binary-encounter-Bethe (BEB) theory on G0W0 levels//ωB97X-D3(BJ) gives gaseous SnF3(OH) (name: trifluoro(hydroxo)tin) (remark: not checked against measurements) an energy of the electron-impact ionisation cross-section maximum of 105 eV.
binary-encounter-Bethe (BEB) theory on G0W0 levels//ωB97X-D3(BJ) gives gaseous GeH2Me (name: dihydrido(methyl)germanium) (remark: not checked against measurements) an energy of the electron-impact ionisation cross-section maximum of 60 eV.
binary-encounter-Bethe (BEB) theory on G0W0 levels//ωB97X-D3(BJ) gives gaseous PH2(iPr) (name: isopropylphosphine) (remark: not checked against measurements) an energy of the electron-impact ionisation cross-section maximum of 68 eV.
binary-encounter-Bethe (BEB) theory on G0W0 levels//ωB97X-D3(BJ) gives gaseous Ge(NMe2)4 (name: tetrakis(dimethylamino)germane) (remark: not checked against measurements) an energy of the electron-impact ionisation cross-section maximum of 72 eV.
binary-encounter-Bethe (BEB) theory on G0W0 levels//ωB97X-D3(BJ) predicts that gaseous In(SiMe3)Cl2 (name: dichloro(trimethylsilyl)indium) (remark: not checked against measurements) has an energy of the electron-impact ionisation cross-section maximum of 69 eV.
binary-encounter-Bethe (BEB) theory on G0W0 levels//ωB97X-D3(BJ) gives gaseous CH2NMe2 (name: dimethylaminomethyl radical) (remark: not checked against measurements) an energy of the electron-impact ionisation cross-section maximum of 74 eV.
binary-encounter-Bethe (BEB) theory on G0W0 levels//ωB97X-D3(BJ) predicts that gaseous Si(SiMe3)F3 (name: trifluoro(trimethylsilyl)silane) (remark: not checked against measurements) has an energy of the electron-impact ionisation cross-section maximum of 82 eV.
binary-encounter-Bethe (BEB) theory on G0W0 levels//ωB97X-D3(BJ) predicts that gaseous GeH3(NiPr2) (name: (diisopropylamino)germane) (remark: not checked against measurements) has an energy of the electron-impact ionisation cross-section maximum of 70 eV.
binary-encounter-Bethe (BEB) theory on G0W0 levels//ωB97X-D3(BJ) gives gaseous In(NEtMe)2 (name: bis(ethylmethylamido)indium) (remark: not checked against measurements) an energy of the electron-impact ionisation cross-section maximum of 72 eV.
binary-encounter-Bethe (BEB) theory on G0W0 levels//ωB97X-D3(BJ) predicts that gaseous ClNO (name: nitrosyl chloride) (remark: not checked against measurements) has an energy of the electron-impact ionisation cross-section maximum of 80 eV.
binary-encounter-Bethe (BEB) theory on G0W0 levels//ωB97X-D3(BJ) gives gaseous Mg(SiH3)2 (name: bis(silyl)magnesium) (remark: not checked against measurements) an energy of the electron-impact ionisation cross-section maximum of 51 eV.
binary-encounter-Bethe (BEB) theory on G0W0 levels//ωB97X-D3(BJ) predicts that gaseous SnMe2I2 (name: diiododimethyltin) (remark: not checked against measurements) has an energy of the electron-impact ionisation cross-section maximum of 57 eV.
binary-encounter-Bethe (BEB) theory on G0W0 levels//ωB97X-D3(BJ) predicts that gaseous AlH3(OH2) (name: aquatrihydridoaluminium) (remark: not checked against measurements) has an energy of the electron-impact ionisation cross-section maximum of 63 eV.
binary-encounter-Bethe (BEB) theory on G0W0 levels//ωB97X-D3(BJ) gives gaseous SeI (name: selenium monoiodide) (remark: not checked against measurements) an energy of the electron-impact ionisation cross-section maximum of 53 eV.
binary-encounter-Bethe (BEB) theory on G0W0 levels//ωB97X-D3(BJ) gives gaseous ZnEt(NEtMe) (name: ethyl(ethylmethylamido)zinc) (remark: not checked against measurements) an energy of the electron-impact ionisation cross-section maximum of 78 eV.
binary-encounter-Bethe (BEB) theory on G0W0 levels//ωB97X-D3(BJ) predicts that gaseous SrI (name: strontium monoiodide) (remark: not checked against measurements) has an energy of the electron-impact ionisation cross-section maximum of 38 eV.